Calculated properties

We ran rev-vdW-DF2 on the band of the rock of NH2 bonded to Si (the higher in wavenumber of 2 such; 4 modes per cell) at the reacting site after the step N-H* + MoF6 → N-MoF5* + HF on β-Si$_3$N$_4$(0001) with NH$_2$ and NH coverages of 6.0 and 6.0 nm⁻² (1.5 nm² surface cell) (remark: not checked against measurements; the product may have lower forms) and found that its integrated IR absorption intensity per cell, polarised along the surface normal is 14 km/mol. We ran PBEsol on the band of the antisymmetric C-H stretch of CH3 bonded to C (2 modes per cell) at the reacting site after the step Si-H* + Si(nPr)Cl3 → Si-Si(nPr)Cl2* + HCl on Si(100)-(2×1) with the dangling bond of each dimer atom saturated by H (1.2 nm² surface cell) (remark: not checked against measurements; the product may have lower forms; rough, from few k-points) and found that its sum of the two in-plane components of the infrared intensity per cell is 54 km/mol. When the band of the bend of CH bonded to two C and Hf (mixed with the C-C stretch of CH bonded to two C and Hf; the 3rd highest in wavenumber of 6 such; 2 modes per cell) at the reacting site after the step O-Hf(C5H5)(NMe2)2* → O-HfH(C5H5)(NMe2)* + MeN=CH2 (earlier: HfCp(NMe2)3 binds at O-H and loses NMe2 as HNMe2) on SiO$_2$(101) (α-cristobalite, 4.9 single silanols/nm²) (1.6 nm² surface cell) is calculated with rev-vdW-DF2 (remark: not checked against measurements; the product may have lower forms), the integrated IR absorption intensity per cell, polarised along the surface normal is 1.2 km/mol. When the band of the O-H stretch of OH bonded to two Hf (one mode per cell) at the reacting site after the step O-H* + SiMe3(NMe2) → O-SiMe3* + HNMe2 on hydroxylated m-HfO$_2$($\bar{1}$11) with 2.3 terminal and 2.3 bridging OH groups per nm² (1.3 nm² surface cell) is calculated with rev-vdW-DF2 (remark: not checked against measurements; the product may have lower forms), the integrated IR absorption intensity per cell, polarised along the surface normal is 3.0 km/mol. We ran r2SCAN+rVV10 on the band of the up-and-down vibration of H bonded to three Mo (mixed with the in-plane vibration of H bonded to three Mo; one mode per cell) at the reacting site after the step EtSH → SEt* + H* (EtSH dissociates at a bond to H) on Mo(110) with no preadsorbed species (1.1 nm² surface cell) (remark: not checked against measurements; the product may have lower forms) and found that its integrated IR absorption intensity per cell, polarised along the surface normal is 0.1 km/mol. When the band of the antisymmetric deformation of CH3 bonded to Si (6 modes per cell) at the reacting site after the step O-H* + SiMe3Cl → O-SiMe3* + HCl on hydroxylated α-Al$_2$O$_3$(0001) surface with 15.3 bridging OH groups per nm² (1.4 nm² surface cell) is calculated with PBEsol (remark: not checked against measurements; the product may have lower forms), the integrated IR absorption intensity per cell, polarised along the surface normal is 11 km/mol. When the band of the bend of CH bonded to C and Si (the higher in wavenumber of 2 such; one mode per cell) at the reacting site after the step C2H2(g) → C2H2* (at the two atoms of one dimer (bare Si and bare Si)) on otherwise H-covered 3C-SiC(001)-2×1 (1.5 nm² surface cell) is calculated with r2SCAN+rVV10 (remark: not checked against measurements; the product may have lower forms), the integrated IR absorption intensity per cell, polarised along the surface normal is 0.0 km/mol. We ran PBEsol on the band of the torsion of OH bonded to Ge (the higher in wavenumber of 2 such; one mode per cell) at the reacting site after the step O-H* + Hf(NEtMe)4 → O-Hf(NEtMe)3* + HNEtMe on dimerized Ge(100)-(2×1) slab with one Ge–OH and one Ge–H bond per dimer (all Ge–OH on the same side of the row) (1.3 nm² surface cell) (remark: not checked against measurements; the product may have lower forms) and found that its integrated IR absorption intensity per cell, polarised along the surface normal is 0.1 km/mol.